DFT results

crystal; symmetry; theory; result
Al3 Ga1 N4; P-43m; r2SCAN meta-GGA; "elastic constant (C11) 302 GPa; elastic constant (C12) 160 GPa; elastic constant (C44) 186 GPa"
Ca1 Ga3 La1 S7; P2_1; r2SCAN meta-GGA; elastic constant (C46) 3.4 GPa
Cd1 Cs1 N3 O6; R3; r2SCAN meta-GGA; elastic constant (C15) -0.5 GPa
Mg1 Mn1 O6 Ti2; R3; r2SCAN+U and HSE06; elastic constant (C15) -6.5 GPa
C5H4MnN2O5; P2_1; r2SCAN+rVV10 and HSE06; "elastic constant (C11) 98.5 GPa; elastic constant (C12) 19.8 GPa; elastic constant (C13) 28.6 GPa; elastic constant (C22) 27.0 GPa; elastic constant (C23) 36.8 GPa; elastic constant (C33) 56.8 GPa"
P1 Sr1; P-62m; r2SCAN+rVV10 and r2SCAN; "elastic constant (C11) 87.3 GPa; elastic constant (C12) 34.8 GPa; elastic constant (C13) 28.5 GPa; elastic constant (C33) 89.9 GPa; elastic constant (C44) 33.1 GPa"
Al4 S7 Zn1; Pmn2_1; r2SCAN+rVV10 and r2SCAN; "elastic constant (C44) 15.1 GPa; elastic constant (C55) 22.0 GPa; elastic constant (C66) 10.9 GPa"
Nd3MnGaS7; P63; r2SCAN and HSE06; "elastic constant (C11) 111 GPa; elastic constant (C12) 35.5 GPa; elastic constant (C13) 48.4 GPa; elastic constant (C33) 72.3 GPa; elastic constant (C44) 39.6 GPa"
Al1 N3 Si1 Sr1; P2_1; r2SCAN meta-GGA; "elastic constant (C44) 94.6 GPa; elastic constant (C55) 112 GPa; elastic constant (C66) 98.1 GPa; elastic constant (C15) -36.1 GPa; elastic constant (C25) 27.9 GPa; elastic constant (C35) 19.2 GPa"
B10 La2 O19 Y1; C2; DFT (PBEsol); elastic constant (C46) 0.5 GPa
Be2SnSiAs4; I-4; r2SCAN meta-GGA; elastic constant (C16) 0.5 GPa
Pb3GeO5; P21; r2SCAN meta-GGA; "elastic constant (C11) 56.1 GPa; elastic constant (C12) 23.3 GPa; elastic constant (C13) 8.1 GPa; elastic constant (C22) 54.3 GPa; elastic constant (C23) 15.7 GPa; elastic constant (C33) 68.7 GPa"